Calculated properties

BEEF-vdW predicts that famatinite-type Cu₃SbSe₄ has a density of states within about 0.2 eV of the Fermi level of 0.294 states/eV per atom.